Simulation summary

Within PW91, Te substituting for Se (TeSe) in hexagonal HfSSe (P-6m2, hexagonal) (1 in 8) (remark: doubtful: the average over energy may be far from the value at the Fermi level itself, and can even change the other way) is found to have an average DOS within approximately ±0.4 eV of the Fermi level of 0.260 states/eV per atom.